| Crystal | System | Method | Remark | Result |
|---|---|---|---|---|
| wet-etch step in which aqueous OH⁻ breaks the Ga-Sb bond of the GaSb cluster model GaCl₂(H₂O)-SbH₂ | extra explicit H2O: 3, etchant: 1 mol/L, reaction type: hydrolysis | ωB97M-V/C-PCM//B3LYP-D4 | this method missed its lab check; the metal has fewer neighbors than in many solids, so may react far more easily than its film; the metal may hold too few waters; ωB97M-V's barriers on metals are below measured ones | largest free energy barrier at 25 °C measured from the reactants or any preceding minimum 88.2 kJ/mol; common logarithm of the transition-state theory (TST) rate per bond per second in 1 molar etchant at 25 °C -2.7 |
| α-Al₂O₃ | N substituting for O (NO), total magnetic moment 1 μB for q = 0 and 0 μB for q = -1 | HISS | such barriers missed their lab check, and real ones can be far lower | classical hole-capture energy barrier from the crossing of the configuration-coordinate curves, initial charge -1 0.70 eV; Marcus activation energy for hole capture by the defect in charge state -1 0.63 eV |